First-principles data

- M'-type YTaO4: r²SCAN distance from tantalum to the closest atom in its first coordination shell 1.867 angstrom, longest Ta bond length in the first coordination shell 2.211 angstrom